Simulation summary

DFT-PBEsol gives hcp Ag(10-10) surface (12.4 Å film) a theoretical bandgap of 0.00 eV. In experiments on bulk Ag (Fm-3m), the band gap is 0 eV (a metal, no gap).